crystal  space group  functional  DOS near EF (about ±0.2 eV) [states/eV per atom]  structural energy difference ΔE relative to the bcc phase [meV/atom]
Ta  Pm-3n  optB88-vdW  1.072  51.45